[r2SCAN+rVV10] Mo3VSe4Te4 (Pm), -4.5% uniaxial strain along [010]: first-shell Te bond distance (max.) = 2.742 Å, mean transverse normal strain = 1.151 %
[PBEsol] SnGe4Te5 (Cm), +2% uniaxial strain along [100]: first-shell Te bond distance (max.) = 3.249 Å, mean transverse normal strain = -0.398 %
[r2SCAN] Sn2Pb2GeSTe4 (Imm2): first-shell Te bond distance (max.) = 3.476 Å
[r2SCAN+D3(BJ)] VPtSe3Te (Cm, No. 8), (100) plane strained biaxially by +2%: first-shell Te bond distance (max.) = 2.791 Å, (100) out-of-plane strain = -2.935 %
[HSE06] ordered Zn0.8Hg0.2Se0.2Te0.8 (P1, No. 1), (001) plane strained biaxially by +1.6%: first-shell Te bond distance (max.) = 2.838 Å, (001) out-of-plane strain = -1.464 %
[r2SCAN+D3(BJ)] W3ZrS6Te2 (Imm2, No. 44), -1% uniaxial strain parallel to [001]: first-shell Te bond distance (max.) = 2.731 Å, mean transverse normal strain = 0.186 %
[rVV10] C6H14P4O4Te2 (P-1, No. 2), (001) plane strained biaxially by -1.2%: first-shell Te bond distance (max.) = 2.050 Å, (001) out-of-plane strain = 0.999 %
[r2SCAN] MnP-type ZrTe (Pnma, No. 62): first-shell Te bond distance (max.) = 3.095 Å
[HSE06+D3] C2H6Cl5TaTe (Cmc21, No. 36): first-shell Te bond distance (max.) = 2.122 Å
[r2SCAN] ordered Cd0.4Hg0.6Se0.4Te0.2S0.4 (Pm, No. 6), external pressure of 1.5 GPa: first-shell Te bond distance (max.) = 2.807 Å, volume change = -2.817 %
[HSE06] ordered BeZnS0.5Te1.5 (Pmm2, No. 25), external pressure of 0.5 GPa: first-shell Te bond distance (max.) = 2.602 Å, volume change = -1.019 %
[r2SCAN] ordered PdTe0.5Se0.5S (P1, No. 1), (001) plane strained biaxially by +1%: first-shell Te bond distance (max.) = 2.594 Å, (001) out-of-plane strain = -1.710 %
[HSE06] Pt2Ge2TeSe (P21), -2% uniaxial strain along [010]: first-shell Te bond distance (max.) = 2.637 Å, mean transverse normal strain = 0.419 %
[r2SCAN] CdMnTe2 (Cm, No. 8), (001) plane strained biaxially by +2%: first-shell Te bond distance (max.) = 2.850 Å, (001) out-of-plane strain = -1.669 %
[HSE06] ordered Zn0.75Hg0.25S0.75Te0.125Se0.125 (Imm2, No. 44): first-shell Te bond distance (max.) = 2.601 Å
[HSE06] Ga2SeTe2 (Imm2, No. 44), +1.5% uniaxial strain parallel to [100]: first-shell Te bond distance (max.) = 2.681 Å, mean transverse normal strain = -0.285 %
[r2SCAN] AgTeS2 (Pmn21), +2% biaxial strain in the (010) plane: first-shell Te bond distance (max.) = 2.378 Å, (010) out-of-plane strain = -1.013 %
[r2SCAN] HfSnS2Te2 (Imma, No. 74), (001) plane strained biaxially by +2.4%: first-shell Te bond distance (max.) = 2.938 Å, (001) out-of-plane strain = -2.488 %
[HSE06] Sc2S2Te (Immm, No. 71), (001) plane strained biaxially by +3%: first-shell Te bond distance (max.) = 2.926 Å, (001) out-of-plane strain = -2.228 %
[r2SCAN+D3(BJ)] HfPt2Se4Te2 (Cm, No. 8), (001) plane strained biaxially by -1%: first-shell Te bond distance (max.) = 2.909 Å, (001) out-of-plane strain = 1.180 %
[HSE06] ordered SrSe0.25Te0.75 (Cmmm, No. 65), -1.2% uniaxial strain parallel to [100]: first-shell Te bond distance (max.) = 3.373 Å, mean transverse normal strain = 0.334 %
[HSE06] ordered Mg0.5Cd0.5Te (Amm2, No. 38), +3% uniaxial strain parallel to [010]: first-shell Te bond distance (max.) = 2.947 Å, mean transverse normal strain = -0.843 %
[r2SCAN] Lu4AsTe3 (Cmmm), at 1 GPa: first-shell Te bond distance (max.) = 3.201 Å, volume change = -1.273 %
[r2SCAN+D3(BJ)] C8H6N2O2Te4 (P-1, No. 2), (010) plane strained biaxially by +1.5%: first-shell Te bond distance (max.) = 2.089 Å, (010) out-of-plane strain = -0.997 %
[r2SCAN+D3(BJ)] Te2O3F2 (P-1, No. 2): first-shell Te bond distance (max.) = 2.438 Å
[rVV10] PdTe2Br6 (P-1, No. 2), external pressure of 8 GPa: first-shell Te bond distance (max.) = 2.604 Å, volume change = -23.31 %
[PBEsol] TlRbLi2TeSe (Pm), +1.5% biaxial strain in the (001) plane: first-shell Te bond distance (max.) = 2.896 Å, (001) out-of-plane strain = -0.749 %
[r2SCAN] Sc4SbTe4 (C2/m, No. 12), -1% uniaxial strain parallel to [001]: first-shell Te bond distance (max.) = 2.967 Å, mean transverse normal strain = 0.254 %
[r2SCAN] ordered Ag5Te2Se0.5S0.5 (C2, No. 5), external pressure of 6 GPa: first-shell Te bond distance (max.) = 3.194 Å, volume change = -13.32 %
[r2SCAN] Ge2SnTe4 (C2/m, No. 12), (001) plane strained biaxially by -2.4%: first-shell Te bond distance (max.) = 3.110 Å, (001) out-of-plane strain = 2.671 %
[HSE06] ordered PbMg3Se2Te1.5S0.5 (Fmm2, No. 42), (001) plane strained biaxially by -1%: first-shell Te bond distance (max.) = 3.059 Å, (001) out-of-plane strain = 1.316 %
[r2SCAN+D3(BJ)] Hf2ZrSe4Te2 (Cm, No. 8), external pressure of 4 GPa: first-shell Te bond distance (max.) = 2.862 Å, volume change = -9.537 %